Computed values

r2SCAN+U predicts that Co₂Sr₂O₅ (space group Pmc2₁, No. 26) has a largest altermagnetic splitting of 0.15 eV, a mean altermagnetic splitting of 0.017 eV and a lead of the best altermagnetic order over the best other of 21.3 meV per magnetic atom.
HSE predicts that NaK₂BP₂ (space group C2/m, No. 12) has a theoretical least direct gap of 2.69 eV.
r²SCAN gives Ba2Sn (space group Pnma) a net moment of 0.00 μB per atom.
In the lab, FePO4 (α, trigonal, P3121) shows a density of 3.02 g/cm³. r²SCAN predicts that iron phosphate (space group C2, No. 5) has a density of 2.26 g/cm³, an energy above competing phases of 32 meV/atom and a cohesive energy of 5.32 eV/atom.
r²SCAN predicts that InPd₂Hf₂ (space group P4/mbm, No. 127) has a bulk modulus of 147 GPa.
r²SCAN gives Fe₃Mn₃TiP₄ (space group P6̄m2, No. 187) a volume of 12.2 Å³ per atom.
r2SCAN+rVV10 predicts that RuLiO₃ (space group R3c, No. 161) has a largest altermagnetic splitting of 0.28 eV, a mean altermagnetic splitting of 0.059 eV and a lead of the best altermagnetic order over the best other of 63.4 meV per magnetic atom.
GGA-PBE predicts that SnTa₃ (space group Pm3̄n, No. 223) has an energy of formation of -0.04 eV per atom.